DFT-r2SCAN predicts that the 119Sn Mössbauer resonance in monoclinic Pd5Sn (space group C2/m) has a Sn IS vs. CaSnO3 or SnO2 of 1.46 mm/s, an electric quadrupole splitting at the tin nucleus of 0.18 mm/s, a principal component of the electric field gradient at the tin site of -2.15 ×10²¹ V/m² and an electric field gradient asymmetry η at the tin nucleus of 0.15.
DFT-r2SCAN gives the 119Sn Mössbauer resonance in monoclinic ZnSnF4 (space group C2/c) a Sn IS vs. CaSnO3 or SnO2 of 4.39 mm/s, an electric quadrupole splitting at the tin nucleus of -0.59 mm/s, a principal component of the electric field gradient at the tin site of 6.72 ×10²¹ V/m² and an electric field gradient asymmetry η at the tin nucleus of 0.61.
DFT-r2SCAN gives the 119Sn Mössbauer spectrum of Au14SnGe (space group Amm2) a Sn IS vs. CaSnO3 or SnO2 of 2.21 mm/s and an electric quadrupole splitting at the tin nucleus of 0.09 mm/s.
DFT-r2SCAN predicts that the 119Sn Mössbauer spectrum of Heusler Fe2TiSn (space group Fm-3m) has a Sn IS vs. CaSnO3 or SnO2 of 1.23 mm/s, an electric quadrupole splitting at the tin nucleus of -0.09 mm/s, a principal component of the electric field gradient at the tin site of 1.05 ×10²¹ V/m² and an electric field gradient asymmetry η at the tin nucleus of 0.00.
DFT-r2SCAN gives the 119Sn Mössbauer resonance in orthorhombic Pd8Al2Sn (space group Immm) a Sn IS vs. CaSnO3 or SnO2 of 1.51 mm/s, an electric quadrupole splitting at the tin nucleus of 0.32 mm/s, a principal component of the electric field gradient at the tin site of -3.80 ×10²¹ V/m² and an electric field gradient asymmetry η at the tin nucleus of 0.10.
DFT-r2SCAN predicts that the 119Sn Mössbauer resonance in trigonal Pt2SnSe3 (space group P-3m1) has a Sn IS vs. CaSnO3 or SnO2 of 2.90 mm/s, an electric quadrupole splitting at the tin nucleus of 0.50 mm/s, a principal component of the electric field gradient at the tin site of -6.02 ×10²¹ V/m² and an electric field gradient asymmetry η at the tin nucleus of 0.00.
DFT-r2SCAN predicts that the 119Sn Mössbauer resonance in rhombohedral Au6GaSn (space group R-3) has a Sn IS vs. CaSnO3 or SnO2 of 2.14 mm/s, an electric quadrupole splitting at the tin nucleus of -1.16 mm/s, a principal component of the electric field gradient at the tin site of 14.0 ×10²¹ V/m² and an electric field gradient asymmetry η at the tin nucleus of 0.04.
DFT-r2SCAN predicts that the 119Sn Mössbauer spectrum of Ca4In3Sn (space group P4/mmm) has a Sn IS vs. CaSnO3 or SnO2 of 2.25 mm/s, an electric quadrupole splitting at the tin nucleus of 0.25 mm/s, a principal component of the electric field gradient at the tin site of -3.06 ×10²¹ V/m² and an electric field gradient asymmetry η at the tin nucleus of 0.00.